Computed values

[r2SCAN] C in Fd-3m, in shear on (001) along [110], other stresses relaxed: distance between the C-C neighbours that the load stretches most (at 17.5% shear strain) = 1.711 Å